antimonselite (Sb2Se3), argon interstitial (Ar_i), Δμi = 0 for all elements, relative to the elemental phases
functional: r2SCAN+rVV10 with HSE06 band edges
remark: a lower state may be missing; not converged with the cell's size; not checked against measurements
defect formation energy at mid-gap: 1.56 eV
favored charge state for the Fermi level at the gap center: 0.00 e

ordered Sc0.125Al0.875N (space group Cm), palladium atom occupying a scandium lattice site (PdSc), atomically ordered alloy, each species in equilibrium with its pure elemental phase
functional: HSE06 hybrid DFT
remark: a hybrid suits this metal reservoir poorly; not checked against measurements
defect formation energy at mid-gap: 7.17 eV
favored charge state for the Fermi level at the gap center: 0.00 e
charge-state +2 formation energy (EF at the VB maximum): 5.24 eV
charge-state +1 formation energy (EF at the VB maximum): 5.79 eV
charge-state 0 formation energy (EF at the VB maximum): 7.17 eV
charge-state -1 formation energy (EF at the VB maximum): 9.90 eV

ordered Hf0.5Zr0.5O2 (space group P2_1), cerium atom occupying a hafnium lattice site (CeHf), atomically ordered alloy, each species in equilibrium with its pure elemental phase
functional: r2SCAN with HSE06 band edges
remark: not checked against measurements
defect formation energy at mid-gap: 0.89 eV
favored charge state for the Fermi level at the gap center: 0.00 e

ferroelectric LiNbO3 (space group R3c), Ir on Nb's site, with the pure elements as reservoirs
functional: r2SCAN with HSE06 band edges
remark: not checked against measurements
defect formation energy at mid-gap: 8.35 eV
favored charge state for the Fermi level at the gap center: 0.00 e

rhombohedral perovskite AlLaO3, calcium atom occupying an aluminum lattice site (CaAl), Δμi = 0 for all elements, relative to the elemental phases
functional: HSE06 hybrid DFT
remark: not checked against measurements
defect formation energy at mid-gap: 3.74 eV
favored charge state for the Fermi level at the gap center: -1 e
charge-state +1 formation energy (EF at the VB maximum): 5.41 eV
charge-state 0 formation energy (EF at the VB maximum): 5.91 eV
charge-state -1 formation energy (EF at the VB maximum): 6.48 eV

ordered Ga0.5Al0.5Sb (space group P-4m2), lithium atom occupying an aluminum lattice site (LiAl), atomically ordered alloy, each species in equilibrium with its pure elemental phase
functional: rev-vdW-DF2 with HSE06 band edges
remark: not checked against measurements
defect formation energy at mid-gap: 0.55 eV
favored charge state for the Fermi level at the gap center: -2 e

ordered GeSe0.75S0.25 (space group P-1), barium atom occupying a germanium lattice site (BaGe), chemically ordered alloy, 2i position bonded to 1 sulfur and 2 selenium atoms at 2.53 Å on average, referenced to the pure elemental phases
functional: HSE06 hybrid DFT
remark: not checked against measurements
defect formation energy at mid-gap: -3.67 eV
favored charge state for the Fermi level at the gap center: 0.00 e
charge-state 0 formation energy (EF at the VB maximum): -3.67 eV

ordered Ga0.125Al0.875N (space group Cm), gold atom occupying a gallium lattice site (AuGa), atomically ordered alloy, each species in equilibrium with its pure elemental phase
functional: r2SCAN with HSE06 band edges
remark: not checked against measurements
defect formation energy at mid-gap: 6.35 eV
favored charge state for the Fermi level at the gap center: -1 e

InAl7N8 (space group Cm), Pt on Al's site, an ordered alloy, on the 2a site with 4 N neighbours at a mean 1.91 Å, with the pure elements as reservoirs
functional: rev-vdW-DF2 with HSE06 band edges
remark: not checked against measurements
defect formation energy at mid-gap: 7.43 eV
favored charge state for the Fermi level at the gap center: 0.00 e

2H-MoTe2, rhodium atom occupying a molybdenum lattice site (RhMo), Δμi = 0 for all elements, relative to the elemental phases
functional: r2SCAN+rVV10 with HSE06 band edges
remark: not checked against measurements
defect formation energy at mid-gap: 1.24 eV
favored charge state for the Fermi level at the gap center: 0.00 e

cubic CaF2, rhenium atom occupying a calcium lattice site (ReCa), Δμi = 0 for all elements, relative to the elemental phases
functional: HSE06 hybrid DFT
remark: a hybrid suits this metal reservoir poorly; not checked against measurements
defect formation energy at mid-gap: 9.06 eV
favored charge state for the Fermi level at the gap center: 1 e
charge-state +4 formation energy (EF at the VB maximum): -4.61 eV
charge-state +3 formation energy (EF at the VB maximum): -3.69 eV
charge-state +2 formation energy (EF at the VB maximum): -0.36 eV
charge-state +1 formation energy (EF at the VB maximum): 4.34 eV

rhombohedral Sb2Te3 (space group R-3m), Ca on Sb's site, with the pure elements as reservoirs
functional: rev-vdW-DF2 with HSE06 band edges
remark: an unsure finite-size correction; not checked against measurements
defect formation energy at mid-gap: -2.94 eV
favored charge state for the Fermi level at the gap center: -1 e

paraguanajuatite (Bi2Se3), nitrogen interstitial (N_i), Δμi = 0 for all elements, relative to the elemental phases
functional: HSE06 hybrid DFT
remark: a lower state may be missing; not checked against measurements
defect formation energy at mid-gap: 3.27 eV
favored charge state for the Fermi level at the gap center: -1 e
charge-state +3 formation energy (EF at the VB maximum): 2.50 eV
charge-state +2 formation energy (EF at the VB maximum): 2.61 eV
charge-state -1 formation energy (EF at the VB maximum): 3.69 eV

tetragonal TiPbO3 (space group P4mm), lithium interstitial (Li_i), Δμi = 0 for all elements, relative to the elemental phases
functional: r2SCAN with HSE06 band edges
remark: a lower state may be missing; not checked against measurements
defect formation energy at mid-gap: -1.20 eV
favored charge state for the Fermi level at the gap center: 1 e

Bi3SbTe6 (space group R-3m), boron atom occupying a tellurium lattice site (BTe), ordered alloy, Wyckoff position 3a, coordinated by 6 Bi at an average distance of 3.26 Å, chemical potentials referenced to the elemental phases
functional: rev-vdW-DF2 with HSE06 band edges
remark: not checked against measurements
defect formation energy at mid-gap: 3.94 eV
favored charge state for the Fermi level at the gap center: -3 e

Al8SbAs7 (space group F-43m), interstitial W, an ordered alloy, with the pure elements as reservoirs
functional: HSE06 hybrid DFT
remark: a lower state may be missing; a hybrid suits this metal reservoir poorly; not checked against measurements
defect formation energy at mid-gap: 3.95 eV
favored charge state for the Fermi level at the gap center: 1 e
charge-state +2 formation energy (EF at the VB maximum): 2.77 eV
charge-state +1 formation energy (EF at the VB maximum): 3.12 eV
charge-state 0 formation energy (EF at the VB maximum): 4.14 eV

ordered In0.25Al0.75P (space group P-43m), hafnium atom occupying an aluminum lattice site (HfAl), atomically ordered alloy, each species in equilibrium with its pure elemental phase
functional: rev-vdW-DF2 with HSE06 band edges
remark: not checked against measurements
defect formation energy at mid-gap: 0.79 eV
favored charge state for the Fermi level at the gap center: 1 e

cubic ZnS, manganese atom occupying a zinc lattice site (MnZn), Δμi = 0 for all elements, relative to the elemental phases
functional: rev-vdW-DF2 with HSE06 band edges
remark: not checked against measurements
defect formation energy at mid-gap: 0.48 eV
favored charge state for the Fermi level at the gap center: 0.00 e

MgZnSe2 (space group P-4m2), Bi on Se's site, an ordered alloy, with the pure elements as reservoirs
functional: r2SCAN+rVV10 with HSE06 band edges
remark: not checked against measurements
defect formation energy at mid-gap: 3.57 eV
favored charge state for the Fermi level at the gap center: 0.00 e

ordered In0.5Al0.5P (space group P-4m2), iron interstitial (Fe_i), Δμi = 0 for all elements, relative to the elemental phases
functional: r2SCAN with HSE06 band edges
remark: a lower state may be missing; not checked against measurements
defect formation energy at mid-gap: 2.00 eV
favored charge state for the Fermi level at the gap center: 1 e

m-HfO2, iron atom occupying a hafnium lattice site (FeHf), Δμi = 0 for all elements, relative to the elemental phases
functional: r2SCAN with HSE06 band edges
remark: not checked against measurements
defect formation energy at mid-gap: 7.05 eV
favored charge state for the Fermi level at the gap center: -1 e

ordered Ga0.25Al0.75P (space group P-43m), barium atom occupying a gallium lattice site (BaGa), atomically ordered alloy, each species in equilibrium with its pure elemental phase
functional: rev-vdW-DF2 with HSE06 band edges
remark: not converged with the cell's size; not checked against measurements
defect formation energy at mid-gap: 2.00 eV
favored charge state for the Fermi level at the gap center: -1 e

rhombohedral Bi2Te3 (space group R-3m), cobalt interstitial (Co_i), Δμi = 0 for all elements, relative to the elemental phases
functional: r2SCAN+rVV10 with HSE06 band edges
remark: a lower state may be missing; not checked against measurements
defect formation energy at mid-gap: 0.97 eV
favored charge state for the Fermi level at the gap center: 1 e

B1 PbSe, Er at the Pb position, each chemical potential set to the energy per atom of the pure element
functional: rev-vdW-DF2 with HSE06 band edges
remark: the guest's 4f shell is frozen; not checked against measurements
defect formation energy at mid-gap: -3.24 eV
favored charge state for the Fermi level at the gap center: 1 e

monoclinic As2Se3 (space group P21/c), interstitial Co, with the pure elements as reservoirs
functional: rev-vdW-DF2 with HSE06 band edges
remark: a lower state may be missing; not checked against measurements
defect formation energy at mid-gap: 0.73 eV
favored charge state for the Fermi level at the gap center: 1 e

ordered ZnSe0.25S0.75 (space group P-43m), potassium interstitial (K_i), atomically ordered alloy, each species in equilibrium with its pure elemental phase
functional: rev-vdW-DF2 with HSE06 band edges
remark: a lower state may be missing; not checked against measurements
defect formation energy at mid-gap: 1.77 eV
favored charge state for the Fermi level at the gap center: 1 e

ferroelectric TaLiO3, scandium atom occupying a tantalum lattice site (ScTa), Δμi = 0 for all elements, relative to the elemental phases
functional: r2SCAN with HSE06 band edges
remark: not checked against measurements
defect formation energy at mid-gap: 1.17 eV
favored charge state for the Fermi level at the gap center: -2 e

ordered Mg0.125Zn0.875Se (space group F-43m), platinum interstitial (Pt_i), atomically ordered alloy, each species in equilibrium with its pure elemental phase
functional: HSE06 hybrid DFT
remark: a lower state may be missing; a hybrid suits this metal reservoir poorly; not checked against measurements
defect formation energy at mid-gap: 1.88 eV
favored charge state for the Fermi level at the gap center: 0.00 e
charge-state +2 formation energy (EF at the VB maximum): 1.05 eV
charge-state +1 formation energy (EF at the VB maximum): 1.22 eV
charge-state 0 formation energy (EF at the VB maximum): 1.88 eV

ordered AlSb0.5As0.5 (space group P-4m2), calcium atom occupying an aluminum lattice site (CaAl), atomically ordered alloy, each species in equilibrium with its pure elemental phase
functional: HSE06 hybrid DFT
remark: a lower state may be missing; not checked against measurements
defect formation energy at mid-gap: 0.32 eV
favored charge state for the Fermi level at the gap center: -1 e
charge-state +1 formation energy (EF at the VB maximum): 0.53 eV
charge-state -1 formation energy (EF at the VB maximum): 0.99 eV

ordered Ga0.75Al0.25P (space group P-43m), bismuth atom occupying a phosphorus lattice site (BiP), atomically ordered alloy, each species in equilibrium with its pure elemental phase
functional: HSE06 hybrid DFT
remark: not checked against measurements
defect formation energy at mid-gap: 1.95 eV
favored charge state for the Fermi level at the gap center: 0.00 e
charge-state 0 formation energy (EF at the VB maximum): 1.95 eV

ordered AlSb0.75As0.25 (space group P-43m), sodium interstitial (Na_i), atomically ordered alloy, each species in equilibrium with its pure elemental phase
functional: HSE06 hybrid DFT
remark: a lower state may be missing; not checked against measurements
defect formation energy at mid-gap: 0.10 eV
favored charge state for the Fermi level at the gap center: 1 e
charge-state +1 formation energy (EF at the VB maximum): -0.61 eV

ordered Mg0.5Zn0.5O (space group Pmc2_1), molybdenum interstitial (Mo_i), atomically ordered alloy, each species in equilibrium with its pure elemental phase
functional: rev-vdW-DF2 with HSE06 band edges
remark: a lower state may be missing; an unsure finite-size correction; not checked against measurements
defect formation energy at mid-gap: 3.96 eV
favored charge state for the Fermi level at the gap center: 3 e